| Compound | Space group | Functional | Result |
|---|---|---|---|
| LaY3S4 | Cmmm | r²SCAN | imaginary part of the interband dielectric function at 3 eV 1.3; imaginary part of the interband dielectric function at 5 eV 3.4 |
| La2Au3Al | Fmmm | r²SCAN | imaginary part of the interband dielectric function at 0.5 eV 83; imaginary part of the interband dielectric function at 0.75 eV 56; imaginary part of the interband dielectric function at 1 eV 34; imaginary part of the interband dielectric function at 1.25 eV 24; imaginary part of the interband dielectric function at 1.5 eV 20; imaginary part of the interband dielectric function at 2 eV 11 |
| Nb2Te | C2/m | r²SCAN | imaginary part of the interband dielectric function at 3 eV 17; imaginary part of the interband dielectric function at 5 eV 11 |
| Pt2RhGa | Fmmm | r²SCAN | imaginary part of the interband dielectric function at 3 eV 15; imaginary part of the interband dielectric function at 5 eV 7.3 |
| Y2Ni3Ge | P6_3/mmc | r²SCAN | imaginary part of the interband dielectric function at 3 eV 15; imaginary part of the interband dielectric function at 5 eV 7.0 |
| InIrO4 | I4_1md | r²SCAN | imaginary part of the interband dielectric function at 3 eV 3.3; imaginary part of the interband dielectric function at 5 eV 4.1 |
| Ta5Mo3 | C2/m | r²SCAN | imaginary part of the interband dielectric function at 3 eV 22; imaginary part of the interband dielectric function at 5 eV 17 |
| Ca2Rh2Zn3 | C2/m | r²SCAN | imaginary part of the interband dielectric function at 3 eV 8.0; imaginary part of the interband dielectric function at 5 eV 4.0 |
| AuTa2S4 | Imm2 | r²SCAN | imaginary part of the interband dielectric function at 0.5 eV 0.69; imaginary part of the interband dielectric function at 0.75 eV 0.13; imaginary part of the interband dielectric function at 1 eV 0.04; imaginary part of the interband dielectric function at 1.25 eV 0.08; imaginary part of the interband dielectric function at 1.5 eV 0.11; imaginary part of the interband dielectric function at 2 eV 6.1 |
| Mg8Ag2Al | Imm2 | r²SCAN | imaginary part of the interband dielectric function at 3 eV 5.4; imaginary part of the interband dielectric function at 5 eV 1.1 |
| LaMg4Cu2 | P4_2/mnm | r²SCAN | imaginary part of the interband dielectric function at 3 eV 7.7; imaginary part of the interband dielectric function at 5 eV 4.1 |
| LaCu | Cmcm | r²SCAN | imaginary part of the interband dielectric function at 0.5 eV 74; imaginary part of the interband dielectric function at 0.75 eV 61; imaginary part of the interband dielectric function at 1 eV 51; imaginary part of the interband dielectric function at 1.25 eV 37; imaginary part of the interband dielectric function at 1.5 eV 24; imaginary part of the interband dielectric function at 2 eV 14 |